{"formula": "Al2TaC3", "sg": "P-3m1", "xc": "MACE-MPA-0 (machine-learned potential)", "lowest Γ-point phonon frequency excluding acoustic modes (imaginary reported as negative) [cm-1]": 77.92}
{"formula": "AlHfC₂", "sg": "P4/mmm", "case": "-1.2% [001] uniaxial strain", "xc": "HISS", "lowest Γ-point phonon frequency excluding acoustic modes (imaginary reported as negative) [cm-1]": 196.4}
{"formula": "Na2PbSe2", "sg": "P-3m1", "xc": "PET-OMAD-S (machine-learned potential)", "lowest Γ-point phonon frequency excluding acoustic modes (imaginary reported as negative) [cm-1]": 50.20}
{"formula": "TiAl3-type Pt₃V", "case": "+2% (100) biaxial strain", "xc": "MEAM (force field)", "lowest Γ-point phonon frequency excluding acoustic modes (imaginary reported as negative) [cm-1]": 121.8}
{"formula": "MoZr₂HfN₄", "sg": "P2/m", "xc": "PET-OMat-S (machine-learned potential)", "lowest Γ-point phonon frequency excluding acoustic modes (imaginary reported as negative) [cm-1]": -109.0}
{"formula": "GaPdRuTi", "sg": "I4̄m2", "xc": "DFT (PBEsol)", "lowest Γ-point phonon frequency excluding acoustic modes (imaginary reported as negative) [cm-1]": 141.0, "300 K lattice-scattering resistivity in the basal plane [μΩ-cm]": 141.0, "phonon-limited electrical resistivity ρc at room temperature [μΩ-cm]": 7.726, "electron-phonon coupling parameter": 0.276, "mean free path le of conduction electrons at room temperature [nm]": 8.232}
{"formula": "Al₂SSe₂", "sg": "Imm2", "case": "in the Ga₂SSe₂ lattice", "xc": "r2SCAN meta-GGA", "lowest Γ-point phonon frequency excluding acoustic modes (imaginary reported as negative) [cm-1]": 96.30}
{"formula": "AlHfNb", "sg": "Imma", "xc": "r2SCAN meta-GGA", "lowest Γ-point phonon frequency excluding acoustic modes (imaginary reported as negative) [cm-1]": -67.12}
{"formula": "SnLa₂MgO₆", "sg": "R3̄", "case": "under uniaxial strain of +2.4% in the [0001] direction, other dimensions fixed", "xc": "DFT (PBEsol)", "lowest Γ-point phonon frequency excluding acoustic modes (imaginary reported as negative) [cm-1]": -61.45, "average electronic part of the relative permittivity": 4.665, "zero-frequency electronic refractive index (directional average)": 2.160, "extraordinary minus ordinary refractive index": -0.075}
{"formula": "Sn₃S₂Se", "sg": "Immm", "xc": "r2SCAN meta-GGA", "lowest Γ-point phonon frequency excluding acoustic modes (imaginary reported as negative) [cm-1]": -92.07}
{"formula": "BaSr3O4", "sg": "Pm-3m", "case": "-1% biaxial strain in the (001) plane", "xc": "DFT (PBEsol)", "lowest Γ-point phonon frequency excluding acoustic modes (imaginary reported as negative) [cm-1]": 56.41}
{"formula": "KCsTe", "sg": "R3̄m", "xc": "DFT (PBEsol)", "lowest Γ-point phonon frequency excluding acoustic modes (imaginary reported as negative) [cm-1]": 30.25, "average electronic part of the relative permittivity": 3.634, "zero-frequency electronic refractive index (directional average)": 1.906, "extraordinary minus ordinary refractive index": -0.013}
{"formula": "CoNi2InSb", "sg": "P3m1", "xc": "PET-OMat-S (machine-learned potential)", "lowest Γ-point phonon frequency excluding acoustic modes (imaginary reported as negative) [cm-1]": 81.76}
{"formula": "delafossite copper indium oxide", "case": "-0.75% [112̄0] uniaxial strain", "xc": "HISS", "lowest Γ-point phonon frequency excluding acoustic modes (imaginary reported as negative) [cm-1]": 128.5}
{"formula": "AgCsSeF₆", "sg": "P312", "xc": "DFT (PBEsol)", "lowest Γ-point phonon frequency excluding acoustic modes (imaginary reported as negative) [cm-1]": 27.64, "average electronic part of the relative permittivity": 2.400, "zero-frequency electronic refractive index (directional average)": 1.549, "extraordinary minus ordinary refractive index": -0.114}
{"formula": "Cd₃SSe₂", "sg": "I4̄m2", "xc": "DFT-LDA", "lowest Γ-point phonon frequency excluding acoustic modes (imaginary reported as negative) [cm-1]": 39.46}